the elementary step Ru(CO)2* → Ru(CO)* + CO* on Ru(0001) at an N precoverage of 3.9 nm⁻² (1.02 nm² cell) was studied in RPBE//rev-vdW-DF2 (remark: the barrier may be too high, as the path starts above the reactants' lowest state; the search may have missed a lower arrangement of the layer), where its activation energy (Ea) relative to the adsorbed reactant state equals 0.79 eV, its Ea of the reverse step, with the products adsorbed apart as the reference equals 0.52 eV and its transition-state energy relative to that on the clean surface, both referenced to the gas phase equals 0.68 eV.

Within RPBE//rev-vdW-DF2, the loss of one O atom from adsorbed CCO to the Mo(110) surface, leaving C2* and O* is found to have an activation energy (Ea) relative to the adsorbed reactant state of 0.72 eV.